Computed values

crystal  system  theory  remark  result
OH-terminated m-ZrO$_2$($\bar{1}$11) (4.5 bridging OH nm⁻²)  Ta atom (in C12H29N3Ta; bonded to 3 N, and to 2 O of the surface) of the adsorbed product of the step O-H* + Ta(NtBu)(NEt2)3 → O-Ta(NtBu)(NEt2)2* + HNEt2, surface coverage 0.75 nm⁻²  r²SCAN on r²SCAN+rVV10 geometries  the product may have lower forms  Bader charge of Ta (ground state) 2.60 e; Bader charge of Ta (with the core hole, counting its charge) 2.36 e; adsorbate's gain of Bader electrons with the core hole (which overstates the charge transfer) 0.41
distorted form of the adsorbate-free c-TaN(100) surface  surface Ta atom (bonded to 5 N, and to S of the adsorbate; 0.6 Å below the adsorbate-free surface's top heavy atom) beside intact adsorbed MeSH, surface coverage 0.65 nm⁻²  r²SCAN on r²SCAN+rVV10 geometries  the thin slab distorts; the surface is metastable, as it has a lower form  Bader charge of Ta (ground state) 1.84 e; Bader charge of Ta (with the core hole, counting its charge) 1.33 e